Computed values

[HSE] MgPb3S4 (space group R-3m), (10-10) surface, 3.5 Å film: ionisation energy = 4.85 eV
[HSE] Zr3C2Si (space group P6_3/mmc), neutral C vacancy (V_C), 36-atom cell, μi = μi(pure element) (remark: doubtful: it includes the strain energy of another functional's geometry): formation energy = 2.48 eV
[LDA] Hf4Ru3Ir(100) (space group I4/mmm), t_film = 11.4 Å (remark: doubtful: it includes the strain energy of another functional's geometry): surface energy γ = 2.34 J m⁻²
[HSE06@PBE] ordered GaSe0.5S0.5 (space group R3m), 2D slab, 3L (remark: doubtful): E_vac − E_CBM = 4.08 eV
[GGA-PBEsol] Ga2Al2NP3 (space group R3m), (11-20) surface, 7.3 Å film: ionisation energy = 5.55 eV
[GGA-PBEsol] CsTl4I5(010) (space group Immm), t_film = 10.6 Å: surface energy γ = 0.08 J m⁻²
[MACE-MPA-0 (machine-learned potential)] Rb2Cu2TiTe4 (space group C222), Cd substituting for Cu (Cd_Cu) (site 2 of 2), site fraction 1/8: substitution energy E_sub = -0.11 eV
[r²SCAN] lithium bromide (space group P4_2/mnm), Te substituting for Br (Te_Br), site fraction 1/16: unit-cell parameter a = 7.024 Å, c-axis length = 4.260 Å, mean distance between the dopant and its 4 nearest neighbours = 2.780 Å, relative variation of the volume per atom = 1.687 %
[HSE12s] Pd3CuIn2 (space group P4/mmm), (110) surface, 6.9 Å film (remark: doubtful: it includes the strain energy of another functional's geometry): surface energy γ = 0.93 J m⁻²
[PET-OMAD-S (machine-learned potential)] Ag3RhPt5 (space group Fmm2): bulk modulus B = 203 GPa
[r²SCAN] V2Ru2Ga(001) (space group Cmcm), t_film = 8.3 Å: N(E) within ~0.2 eV of EF = 0.795 states/eV per atom
[PBEsol+SOC] Fe2RhAu(100) (space group I4/mmm), t_film = 5.7 Å: total magnetic moment per atom = 1.74 Bohr magnetons per atom
[r2SCAN+SOC] SrMgAuAg(11-20) (space group R3m), t_film = 9.4 Å: N(E) within ~0.2 eV of EF = 0.455 states/eV per atom
[r2SCAN+D3(BJ)] beta-indium monoselenide, Ga substituting for In (Ga_In), site fraction 1/16: substitution energy E_sub = 0.10 eV
[PET-OMat-S (machine-learned potential)] Ta2Mo9 (space group P-1), Nb substituting for Ta (Nb_Ta), site fraction 1/6: substitution energy E_sub = 0.21 eV
[MS-PBEl] LaAuAs(11-20) (space group P3m1), t_film = 8.8 Å: workfunction = 3.97 eV
[r²SCAN] Ca2Pt7GaSi3 (space group I-4m2), Hf substituting for Ca, 1 in 4: N(E) within ~0.4 eV of EF = 0.301 states/eV per atom
[r²SCAN] Ti3VCN3(11-20) (space group R3m), t_film = 5.9 Å: calculated band-gap energy = 0.00 eV
[r²SCAN] YScSb2 (space group R-3m), Sn substituting for Sb (Sn_Sb), site fraction 1/14: unit-cell parameter a = 4.278 Å, c-axis length = 20.94 Å, mean distance between the dopant and its 6 nearest neighbours = 3.017 Å, relative variation of the volume per atom = 0.084 %
[r²SCAN] Ga7AlP6As2 (space group Cmm2), neutral Ga vacancy (V_Ga) (site 5 of 5), cell size N_atoms = 32: average displacement of first-nearest-neighbor atoms away from the defect site = 0.029 Å, maximum host-atom displacement Δr_max = 0.116 Å
[PBEsol+DMFT] SrBiFeTiO6 (space group R3), N substituting for O (N_O) (next to 1 Fe and 1 Ti), site fraction 1/24 (remark: not the ground state): largest paramagnetic-state d-shell local moment at long times = 4.671 μ_B, largest unscreened (instantaneous) d-shell local moment = 4.702 μ_B
[r²SCAN] C15 NbCr2 (space group Fd-3m), Cu substituting for Nb, 1 in 8: N(E) within ~0.4 eV of EF = 0.816 states/eV per atom
[r²SCAN] Mn2Ga5 (space group P4/mbm), Cr substituting for Mn, 1 in 12: substitution energy E_sub = 0.29 eV
[r²SCAN] Ba2Zn(110) (space group I4/mmm), t_film = 11.5 Å: N(E) within ~0.2 eV of EF = 0.993 states/eV per atom